Calculated properties

ScK<sub>3</sub>F<sub>2</sub>Cl<sub>4</sub> (space group No. 139); r2SCAN; density ρ: 1.564 g/cm^3; average distance from each atom to its closest neighbor: 2.454 Å; a: 9.008 Å; unit cell dimension c: 8.949 Å; mean first-shell distance at the K site: 2.882 Å
CrTiTe<sub>2</sub> (space group No. 164); PBE; density ρ: 6.515 g/cm^3; average distance from each atom to its closest neighbor: 2.825 Å; a: 4.026 Å; unit cell dimension c: 6.446 Å; average distance from the Te site to its 6 nearest neighbors: 2.829 Å